{"compound": "TlFe2Br6Cl2", "space_group": "P-3", "method": "HSE06", "calculated E_gap [eV]": 0.79}
{"compound": "FrMnInF6", "space_group": "Imma", "method": "r2SCAN+U", "effective mass of electrons [m0]": 0.55}